First-principles data

As dangling-bond defect (two Ga back bonds) in the near-interface region of the Al2O3/GaAs(001) stack with As-terminated GaAs, 0.7 Å into the GaAs from interface 1, the upper As-terminated (001) face of GaAs against Al2O3, total charge 0, reaction: among the atoms of As-H + HF, a step that breaks As-H and F-H and forms As-As and H-H
functional: HSE06 hybrid DFT
remark: one path at one site in one model; the start was held apart, and is no minimum; not checked against measurements
energy of the initial state relative to the neutral passivated site alone and HF in the gas: -0.05 eV